DFT results

Si diffusion along the Σ5 (001) twist grain boundary in fcc Ir by DFT-PBEsol (remark: the same calculation in r2SCAN missed its lab check; may depend on the cell's width) => activation energy in the easiest direction minus the bulk value -1.31 eV, difference between grain-boundary and bulk activation energies plus segregation energy (lowest-barrier direction) -2.07 eV